formula  symmetry  method  remark  alloy formation enthalpy from the Pm parent compounds BiSbAs2O8 and BiSbP2O8 [meV per atom]
BiSbAsPO8  #6  r2SCAN+D4  doubtful: the cell and its end members may not have kept one structure  9.958